DFT-PBEsol gives the band of the Ge-H stretch of GeH bonded to Ge and two Si (one mode per cell) at the reacting site before the step Si-H* + Hf(NEtMe)4 → Si-Hf(NEtMe)3* + HNEtMe on (2×1)-reconstructed Si0.5Ge0.5(100) surface with each dimer atom capped by a single H (1.2 nm² per periodic cell) (remark: one random arrangement of the alloy) a harmonic vibrational frequency of 2007 cm-1.
r2SCAN+rVV10 gives the band of the bend of OH bonded to Si (mixed with the Si-O stretch of OH bonded to Si; the higher in wavenumber of 2 such; one mode per cell) at the reacting site after the step O-HfI3* + H2S → O-HfI2(SH)* + HI (earlier: HfI4 binds at O-H and loses I as HI) on α-cristobalite SiO2(101) surface with 4.9 single silanol groups per nm² (1.6 nm² per periodic cell) (remark: such values missed their lab check in r2SCAN+rVV10; the product may have lower forms) a harmonic vibrational frequency of 1003 cm-1.
DFT-PBEsol predicts that the band of the twist of CH2 bonded to C and N (mixed with the wag of CH2 bonded to C and N; the higher in wavenumber of 2 such; one mode per cell) at the reacting site before the step O-SiH2(NEt2)* + H2O → O-SiH2(OH)* + HNEt2 (earlier: SiH2(NEt2)2 binds at O-H and loses NEt2 as HNEt2) on amorphous InGaZnO4 with 6.9 OH per nm² (1.2 nm² cell) (remark: such values missed their lab check in r2SCAN+rVV10; one small patch, and a learned potential made the glass) has a harmonic vibrational frequency of 1300 cm-1.
DFT-PBEsol predicts that the band of the antisymmetric Si-C stretch of C bonded to four Si (mixed with the rock of SiH3 bonded to C; the higher in wavenumber of 2 such; 2 modes per cell) at the reacting site after the step Si2H6(g) → SiH3* + SiH3* (at the two atoms of one dimer (bare Si and bare C)) on (2×1) Si(001) with H termination everywhere else (2.4 nm² per periodic cell) (remark: the product may have lower forms) has a mean harmonic wavenumber weighted by IR intensity of 691 cm-1.
r2SCAN+rVV10 gives the band of the scissor of NH2 bonded to Si (2 modes per cell) at the reacting site before the step N-H* + SiMe3(NMe2) → N-SiMe3* + HNMe2 on β-Si3N4(10-10) with surface densities of 4.5 nm⁻² for NH2 and 4.5 nm⁻² for NH (1.3 nm² per periodic cell) (remark: such values missed their lab check in r2SCAN+rVV10) a mean harmonic wavenumber weighted by IR intensity of 1585 cm-1 and a harmonic frequency of the deuterated isotopologue (D replacing H) of 1178 cm-1.
r2SCAN+rVV10 predicts that the band of the symmetric stretch of H bonded to Hf and Si (mixed with the antisymmetric stretch of H bonded to Hf and Si; 2 modes per cell) at the reacting site after the step O-H* + SiH3(NSi2H6) → O-SiH3* + disilazane on hydroxyl-terminated monoclinic HfO2(-111) with 2.3 terminal and 2.3 bridged OH per nm² (1.3 nm² per periodic cell) (remark: such values missed their lab check in r2SCAN+rVV10; the product may have lower forms) has a mean harmonic wavenumber weighted by IR intensity of 1325 cm-1 and a harmonic frequency of the deuterated isotopologue (D replacing H) of 955 cm-1.
DFT-PBEsol gives the band of the rock of CH3 bonded to N (mixed with the antisymmetric deformation of CH3 bonded to N; the highest in wavenumber of 3 such; one mode per cell) at the reacting site before the step O-H* + O-SiMe2(NMe2)* → (O)2SiMe2* + HNMe2 (earlier: SiMe2(NMe2)2 binds at O-H and loses NMe2 as HNMe2) on hydroxylated α-Al2O3(0001), with 15.3 bridging OH per nm² (1.4 nm² cell) (remark: such values missed their lab check in r2SCAN+rVV10) a harmonic vibrational frequency of 1243 cm-1.
DFT-PBEsol gives the band of the rock of NH2 bonded to Al (mixed with the Al-N stretch of NH2 bonded to Al; 2 modes per cell) at the reacting site after the step N-H* + MoO2Cl2 → N-MoO2Cl* + HCl on AlN(10-10), with one NH2 on each top Al and one H on each top N (0.9 nm² cell) (remark: the product may have lower forms) a mean harmonic wavenumber weighted by IR intensity of 760 cm-1.
r2SCAN+rVV10 gives the band of the bend of OH bonded to two La (the highest in wavenumber of 3 such; one mode per cell) at the reacting site before the step O-H* + HfCl4 → O-HfCl3* + HCl on hexagonal La2O3(0001) hydroxylated to 10.0 OH groups per nm² (1.2 nm² per periodic cell) (remark: such values missed their lab check in r2SCAN+rVV10; one of several forms of this termination) a harmonic vibrational frequency of 747 cm-1 and a harmonic frequency of the deuterated isotopologue (D replacing H) of 540 cm-1.
r2SCAN+rVV10 predicts that the band of the skeletal bend at C bonded to Ni, O and Rh (mixed with the antisymmetric Ni-C stretch of C bonded to Ni, O and Rh; the lower in wavenumber of 2 such; one mode per cell) at the reacting site after the step Ni(CO)4 → Ni(CO)3* + CO* on bare Rh(111) (1.0 nm² cell) (remark: such values missed their lab check in r2SCAN+rVV10; the product may have lower forms) has a harmonic vibrational frequency of 304 cm-1.
DFT-PBEsol gives the Al_Ge–H_i complex in diamond-cubic Ge (at the measured lattice, charge 0, Cs symmetry, local vibrational mode: the highest of 5, an asymmetric Ge-H-Al stretch) (remark: the cell may be too small; rough, as the stretch pulls hard on its neighbours) a harmonic vibrational frequency (64-site supercell, single k-point) of 1816 cm-1.
DFT-PBEsol predicts that the band of the rock of CH3 bonded to N (the highest in wavenumber of 3 such; one mode per cell) at the reacting site after the step SiMe3* → SiMe2* + Me* (earlier: SiMe3(NMe2) dissociates at its bond to NMe2) on Ru(0001) (clean) (1.0 nm² per periodic cell) (remark: such values missed their lab check in r2SCAN+rVV10; the product may have lower forms) has a harmonic vibrational frequency of 1159 cm-1.
RPBE gives C_S in 2H-WS2 (2H polytype, at the measured lattice, charge -1, C3v symmetry, local vibrational mode: the 2nd highest of 2) a harmonic frequency of 608 cm-1.
DFT-r2SCAN predicts that the Al_Ga–N_i complex in wurtzite GaN (P6_3mc) (charge +3, C3v symmetry, local vibrational mode: the 3rd highest of 6, mostly of atoms other than the defect's N and Al) (remark: less sure, as it changed much in a smaller cell; may lie within the host's longitudinal optical band) has a harmonic frequency of 754 cm-1.
DFT-r2SCAN predicts that the Sc_Si–C_i complex in 4H-SiC (4H polytype, charge 0, Cs symmetry, local vibrational mode: the only one, mainly a stretch of C-C) has a harmonic frequency of 1674 cm-1, a harmonic frequency with ¹³C substituted for ¹²C at the defect C atom of 1639 cm-1 and a wavenumber ν̃ in the harmonic approximation (C-13 replacing one C-12 atom 1.30 Å away from the defect's C) of 1645 cm-1.
DFT-PBEsol predicts that the band of the bend of CH bonded to two C and three W (mixed with the skeletal bend at CH bonded to two C and three W; bend of CH bonded to two C and two W; the 3rd highest in wavenumber of 3 such; one mode per cell) at the reacting site after the step RuCp2 → Ru(C5H5)* + C5H5* on W(110) (clean) (1.1 nm² per periodic cell) (remark: such values missed their lab check in r2SCAN+rVV10; the product may have lower forms) has a harmonic vibrational frequency of 723 cm-1.